Compound; Space group; System; Method; Remark; Result
product complex of the gas-phase ligand exchange Cu(iPr-amd) + SiH2Cl2 → CuCl + SiH2ClN(C(CH3)(NCH(CH3)2))(CH(CH3)2); -; "singlet; iPr-amd: N,N'-diisopropylacetamidinate"; PBE0-D3(BJ)//ωB97X-D3(BJ); not checked against measurements; enthalpy at 298 K relative to the separated reactants -211.3 kJ/mol
reaction Ni(tmeda)(CH3)Cl* → Ni(tmeda)Cl* + CH3* on Al/Ni-terminated NiAl(110); -; tmeda: tetramethylethylenediamine; rev-vdW-DF2; "this method puts whole depositions too far uphill; a bond is so stretched that an adsorbate may be little more than its pieces"; reaction energy (each species adsorbed separately) -0.72 eV
gas-phase reaction AlCl3(OH2) → AlCl3 + H2O; -; -; a collision-limit estimate on ωB97M-V//PBE0-D3(BJ); not checked against measurements; "log10 of an upper bound on the high-pressure rate constant in s⁻¹ (200 °C) 4.4; log10 of an upper bound on the high-pressure rate constant in s⁻¹ (300 °C) 6.5; log10 of an upper bound on the high-pressure rate constant in s⁻¹ (400 °C) 7.9"
Au; Fm-3m; isolated 3.06 nm thick (110) slab, thickness of 21 atomic planes; PBEsol on rescaled r2SCAN geometries; -; density of states at the Fermi level 0.315 states/(eV atom)
C2H2* dissociation to CHC* + H* over the hexagonal MoSi2(10-11) surface with Si termination; -; -; rev-vdW-DF2; not checked against measurements; reaction energy (each species adsorbed separately) 0.09 eV
CaF2; Fm-3m; interstitial F, in its lowest form at each charge; DFT-HSE06; not checked against measurements; "relaxation volume (charge -1, Fermi level at the valence band top) 9.3 Å³; relaxation volume (charge -1, Fermi level at the conduction band bottom) -2.9 Å³; slope of the formation energy with tensile biaxial strain in the (001) plane (charge -1, Fermi level at the valence band top) -71 meV/%; slope of the formation energy with tensile strain under uniaxial stress along [110] (charge -1, Fermi level at the valence band top) -18 meV/%"
CaGe; Cmcm; structure optimized with r2SCAN, axes chosen so that b > a > c; DFT-PBEsol; -; "product ρλ of resistivity and mean free path (constant mean free path, along a) 28.3 ×10⁻¹⁶ Ω m²; product ρλ of resistivity and mean free path (constant mean free path, along b) 44.6 ×10⁻¹⁶ Ω m²; product ρλ of resistivity and mean free path (constant mean free path, along c) 16.8 ×10⁻¹⁶ Ω m²; product ρλ of resistivity and mean free path (constant mean free path, from the conductivity's mean over directions) 25.6 ×10⁻¹⁶ Ω m²"
amorphous Si3N4 with 4.3 NH2 and 4.3 NH per nm²; -; "reaction [C2H3O2]* + HfCp(NMe2)3 → NMe2* + [C2H3O2]Hf(C5H5)(NMe2)2 (HfCp(NMe2)3 = (cyclopentadienyl)tris(dimethylamido)hafnium) at a full inhibitor layer of acetic acid (bound by AcOH + NH2* → C2H3O2* + NH3; 4.3 per nm²), 1.16 nm² cell"; HSE06-D3(BJ)//r2SCAN+rVV10; "not checked against measurements; a higher saddle may lie on the way; its edge-sharing tetrahedra may be unusually reactive; one patch of a glass that a learned potential made; the slab has a lower form"; "transition-state energy (relative to the separated reactants) 2.58 eV; activation barrier (from the adsorbed state) 3.48 eV"
transition state of the gas-phase ligand exchange Rh(C2H4)2(acac) + Al(CH3)3 → Rh(C2H4)2(CH3) + Al(acac)(CH3)2; -; "singlet path, step 2 of 2; acac: acetylacetonate"; ωB97X-D3(BJ); -; "magnitude of the imaginary frequency 70 cm-1; Rh-Al distance (additional bond between the two reactants) 2.62 Å; Rh-Al Mayer bond order (additional bond between the two reactants) 0.27; total Hirshfeld charge on the first reactant's atoms 0.20 e"
Al7BN8; Cm; Hf on Al's site, an ordered alloy, on the 4b site with 4 N neighbours at a mean 1.90 Å; DFT-r2SCAN; -; "Bader charge of the Hf atom (defect charge +1) 2.33 e; Bader charge of the Hf atom (defect charge 0) 2.01 e; Bader charge of the Hf atom (defect charge -1) 1.46 e"
Mg and Hf co-doped wurtzite Al0.67Sc0.33N (8.33% and 8.33% of cation sites, respectively); -; cell and ions relaxed to zero stress, single Al24Sc16Hf4Mg4N48 SQS cell; r2SCAN+rVV10; -; "mean Bader charge of Al 2.49 e; mean Bader charge of Sc 1.88 e; mean Bader charge of Hf 2.33 e; mean Bader charge of Mg 1.70 e; mean Bader charge of N -2.21 e"
ZnO; P63mc; slip by 1/3[-12-10] on (10-10), between atomic planes 1.87 Å apart, with 10×10²⁰ free electrons per cm³; DFT-r2SCAN; not checked against measurements; "unstable stacking fault energy (relaxed only along the normal) 1120 mJ/m²; fraction of the slip at the energy's maximum (relaxed only along the normal) 0.5; greatest restoring stress (relaxed only along the normal) 11.71 GPa"
the reaction CH2CHC* → CHCHC* + H* on Ni/Si-terminated NiSi(111); -; -; rev-vdW-DF2; this method missed its lab check; activation barrier from the adsorbed reactant 1.05 eV
amorphous HfO2 film with TiN(001) top and bottom electrodes; -; "O atom (bonded to 2 Hf at 1.99 to 2.11 Å and 1 Ti at 2.11 Å; 2.1 Å into the amorphous HfO2 from the electrode's outer plane) in a stack"; DFT-r2SCAN; "one small model of the interface; the stack has a lower, rebuilt form"; "Bader charge of O (ground state) -1.34 e; gain of electrons on the atom with a core hole (in the bands within about 1 eV of the Fermi level) 0.00"
a-Y2O3; -; reaction Y-O + H2O → Y-OH + H-O of one molecule with one Y-O bond, at one 2.18 Å bond picked as typical, with the attacked Y bonded to 6 O, and the leaving O to 5 Y at angles of 85°, 103°, 118° and 150° to the bond; r2SCAN on r2SCAN+rVV10 geometries; "the same calculation in r2SCAN+rVV10 missed its lab check on reaction energies; a learned potential made the glass; other bonds change too; the search is unsure in glasses with a metal; the molecule falls apart with no barrier; the attacked bond doesn't fully break"; reaction energy (from the free gas and the empty glass, negative if favourable) -1.19 eV
clean (0001) face of Al2O3 in the alpha phase; -; Zn atom (bonded to 2 C, and to O and Al of the surface) of intact adsorbed ZnEt2, coverage = 0.73/nm2; r2SCAN+rVV10; at best metastable, as a reacted form is lower; "shortest bond length Zn-C 2.02 Å; longest bond length Zn-C 2.18 Å; bond length Zn-O (to the surface) 1.95 Å; bond length Zn-Al (to the surface) 2.71 Å; height above the adsorbate-free surface's top heavy atom 1.6 Å"
SiO(a) → O(a) + Si(a) dissociation step on the Al-terminated (001) facet of θ-CuAl2; -; -; r2SCAN+rVV10//rev-vdW-DF2; not checked against measurements; reaction energy (each species adsorbed separately) -1.39 eV
RuAl(110) substrate with the CsCl-type structure and a thin melt-quenched TiN coating; -; 44×10¹⁴ atoms/cm² in the layer, 2-sample average, 101 Å² lateral cell; PBEsol + Boltzmann transport; "the same calculation in r2SCAN missed its lab check on pure metals; a learned potential made the layer; so thin a layer can crystallize, which makes the result depend on the cell"; "diffuseness 1 - p of electron scattering (share of drift momentum lost, 0 if specular) 0.607; added resistivity times thickness per surface of a thick film (averaged over current directions) 6.60 μΩ cm nm; added resistivity times thickness per surface of a thick film (current along [001]) 3.13 μΩ cm nm; added resistivity times thickness per surface of a thick film (current along [1-10]) 10.08 μΩ cm nm"
bare Ru(0001); -; "surface Ru atom (bonded to 9 Ru, and to N of the adsorbate; 0.1 Å above the adsorbate-free surface's top heavy atom) beside reacted SiH2(NMe2)2 (split into C4H13N2Si (on Ru) and H (on Ru)), coverage 0.99 per nm²"; r2SCAN on r2SCAN+rVV10 geometries; other products may be lower; "Bader charge of Ru (ground state) 0.11 e; Bader charge of Ru (with the core hole, counting its charge) -0.17 e"
4H-CSi; -; Ag_C, polytype 4H, site C_h, q = +3, N_def = 1E20 cm^-3, carrier scattering excluded; HSE06 (partly with r2SCAN force constants) + T-matrix and Boltzmann transport; "the same calculation in r2SCAN missed its lab check on dopants that give free carriers; from a small supercell, whose images affect the defect strongly"; "mean phonon-defect scattering rate from the mass change alone (2 THz) 1.1 ns⁻¹; mean phonon-defect scattering rate from the mass change alone (3 THz) 7.9 ns⁻¹; mean phonon-defect scattering rate from the mass change alone (4 THz) 50 ns⁻¹; mean phonon-defect scattering rate from the mass change alone (6 THz) 350 ns⁻¹; mean phonon-defect scattering rate from the mass change alone (8 THz) 84 ns⁻¹; mean phonon-defect scattering rate from the mass change alone (12 THz) 73 ns⁻¹"
an adlayer of atomic Al on Al-terminated Al3Ti(110); -; 1.4 nm² cell; RPBE//rev-vdW-DF2; not checked against measurements; "mean formation energy per adsorbate (0.7 per nm², against Al(s)) 0.03 eV; mean formation energy per adsorbate (2.1 per nm², against Al(s)) 0.00 eV; mean formation energy per adsorbate (4.3 per nm², against Al(s)) -0.01 eV; mean formation energy per adsorbate (6.4 per nm², against Al(s)) 0.00 eV; mean formation energy per adsorbate (17.1 per nm², against Al(s)) -0.01 eV"
amorphous InGaZnO4; -; "Zn atom (neighbours O at 1.90, 1.96 and 2.02 Å; nearest metal In at 3.03 Å; 1.89 Å from the defect) at an O vacancy (charge +1; the missing O was bonded to 2 In and 2 Zn; nearest metals Zn at 1.9 Å, In at 2.1 Å, In at 2.4 Å, Ga at 3.0 Å and Zn at 3.4 Å)"; LAK on r2SCAN geometries; "not checked against measurements; a learned potential made the glass; it may ionize in a larger cell; the isotropic part lacks core polarization; this form is never the stable one in HSE06"; "isotropic ⁶⁷Zn hyperfine coupling 195 MHz; principal ⁶⁷Zn hyperfine value (smallest in size) 185 MHz; principal ⁶⁷Zn hyperfine value (middle in size) 187 MHz; principal ⁶⁷Zn hyperfine value (largest in size) 212 MHz"
amorphous mixed oxide of indium, gallium and zinc in the atomic proportions 10:1:1; -; O atom (bonded to 4 In at 2.10 to 2.27 Å), melt-quench model no. 2, without defects; DFT-r2SCAN; "such values missed their lab check; a learned potential made the glass"; "quadrupole coupling C_Q of ¹⁷O -2.40 MHz; field-gradient asymmetry η 0.15"
clean mixed-dimer GaP(001)-(2×4) surface; -; "reaction SiH4(g) → SiH3* + H* (dissociative adsorption; SiH3 goes to the P atom and H to the Ga atom) at the two atoms of one dimer (bare Ga and bare P), 2.36 nm² slab cell"; RPBE//r2SCAN+rVV10; not checked against measurements; "adsorption energy before reaction (negative if bound) 0.05 eV; reaction energy (from the separated reactants to the product) -0.42 eV"